Q: What does r2SCAN+rVV10 give for Si,Ce-codoped polar orthorhombic ZrO2 (Pca2₁) with 3.12% Si and 3.12% Ce on the cation sites (zero pressure, one Zr30SiCeO64 SQS)?
A: The O effective coordination number is 3.2 and the average first-shell bond length of O is 2.123 angstrom.

Q: What does r2SCAN+rVV10 give for magnesium-doped Hf0.5Zr0.5O2, antipolar orthorhombic phase (Pbca), 6.25% of cation sites doped, 3.12% of oxygen sites vacant as compensation (epitaxially strained to the (001) plane of the polar phase at +2% biaxial strain, in its own lowest-energy orientation, single Hf15Zr15Mg2O62 SQS)?
A: The O effective coordination number is 3.4 and the average first-shell bond length of O is 2.143 angstrom.

Task: estimate the r2SCAN+rVV10 result for non-polar orthorhombic HfO2 (space group Pbcn) co-doped with 6.25 cat.% Y and 6.25 cat.% Ta (epitaxially strained to the (001) plane of the polar phase at -2% biaxial strain, in its own lowest-energy orientation, single Hf28Y2Ta2O64 SQS).
Answer: O effective coordination number 2.8 and average first-shell bond length of O 2.072 angstrom

Q: What does r2SCAN+rVV10 give for monoclinic (P21/c) Hf0.75Zr0.25O2 with Al on 6.25% of the cation sites and compensating vacancies on 1.56% of the O sites (stress-free, one quasi-random Hf23Zr7Al2O63 cell)?
A: The O effective coordination number is 3.3 and the average first-shell bond length of O is 2.109 angstrom.

Q: What does r2SCAN+rVV10 give for Pca2₁ Hf0.5Zr0.5O2 with 12.5% Ga on cation sites, compensated by vacancies on 3.12% of O sites (epitaxially strained to the (001) plane of the polar phase at -2% biaxial strain, in its own lowest-energy orientation, single Hf14Zr14Ga4O62 SQS)?
A: The O effective coordination number is 3.2 and the average first-shell bond length of O is 2.101 angstrom.

Q: What does r2SCAN+rVV10 give for Ba/Mo-codoped HfO2 in the antipolar Pbca phase, 6.25 cation% Ba and 6.25 cation% Mo (zero pressure, one Hf28Ba2Mo2O64 SQS)?
A: The O effective coordination number is 3.2 and the average first-shell bond length of O is 2.118 angstrom.

Q: What does r2SCAN+rVV10 give for tetragonal (P42/nmc) ZrO2 with Ge on 6.25% of the cation sites and Ti on 6.25% of the cation sites (stress-free, one quasi-random Zr28Ge2Ti2O64 cell)?
A: The O effective coordination number is 3.0 and the average first-shell bond length of O is 2.087 angstrom.

Q: What does r2SCAN+rVV10 give for tetragonal P42/nmc ZrO2 with Ga and V substituting 3.12% and 3.12% of the cations, respectively (zero pressure, one Zr30GaVO64 SQS)?
A: The O effective coordination number is 3.1 and the average first-shell bond length of O is 2.113 angstrom.

Task: estimate the r2SCAN+rVV10 result for polar orthorhombic (Pca21) HfO2 with Al on 9.38% of the cation sites and V on 9.38% of the cation sites (stress-free, one quasi-random Hf26Al3V3O64 cell).
Answer: O effective coordination number 2.9 and average first-shell bond length of O 2.044 angstrom

Task: estimate the r2SCAN+rVV10 result for tetragonal P42/nmc Hf0.5Zr0.5O2 co-doped with Sc on 6.25% of cation sites and H on 3.12% of anion sites (zero pressure, one Hf15Zr15Sc2O62H2 SQS).
Answer: O effective coordination number 3.4, average first-shell bond length of O 2.145 angstrom, H effective coordination number 2.5 and average first-shell bond length of H 2.098 angstrom

Task: estimate the r2SCAN+rVV10 result for tetragonal P42/nmc ZrO2 with Ca and Ta substituting 6.25% and 12.5% of the cations, respectively (zero pressure, one Zr26Ta4Ca2O64 SQS).
Answer: O effective coordination number 3.2 and average first-shell bond length of O 2.132 angstrom

Task: estimate the r2SCAN+rVV10 result for scandium-doped Hf0.75Zr0.25O2, antipolar orthorhombic phase (Pbca), 12.5% of cation sites doped, 3.12% of oxygen sites vacant as compensation (zero pressure, one Hf21Zr7Sc4O62 SQS).
Answer: O effective coordination number 3.4 and average first-shell bond length of O 2.130 angstrom

Q: What does r2SCAN+rVV10 give for Si-doped tetragonal Hf0.75Zr0.25O2 (P42/nmc) with 3.12% of the cation sites substituted (zero pressure, one Hf23Zr8SiO64 SQS) (remark: the tetragonal cell is distorted, and is tetragonal only on average; the atoms moved further after the cell was relaxed, which leaves some stress)?
A: The O effective coordination number is 3.2 and the average first-shell bond length of O is 2.100 angstrom.

Q: What does r2SCAN+rVV10 give for sphalerite-structure ZnO:(Li,Y) with 8.33 at.% Li and 8.33 at.% Y relative to all cations (zero pressure, one Zn40Li4Y4O48 SQS)?
A: The O effective coordination number is 3.9 and the average first-shell bond length of O is 1.981 angstrom.

Task: estimate the r2SCAN+rVV10 result for Ti-doped tetragonal Hf0.25Zr0.75O2 (P42/nmc) with 6.25% of the cation sites substituted (zero pressure, one Zr23Hf7Ti2O64 SQS).
Answer: O effective coordination number 3.1 and average first-shell bond length of O 2.123 angstrom

Q: What does r2SCAN+rVV10 give for La/P-codoped HfO2 in the antipolar Pbca phase, 6.25 cation% La and 6.25 cation% P (zero pressure, one Hf28La2P2O64 SQS)?
A: The O effective coordination number is 3.0 and the average first-shell bond length of O is 2.057 angstrom.